DFT results

Crystal  Case  Theory  Remark  Elastic constant C11 [GPa]  Elastic constant C12 [GPa]  Elastic constant C13 [GPa]  Elastic constant C33 [GPa]  Elastic constant C44 [GPa]
wurtzite Al0.75Sc0.25N with Y on 16.7% of the cation sites  (0001) film at +2% biaxial strain, one quasi-random Al28Sc12Y8N48 cell, single domain  DFT (LDA)  not checked against measurements  256  145  132  149  106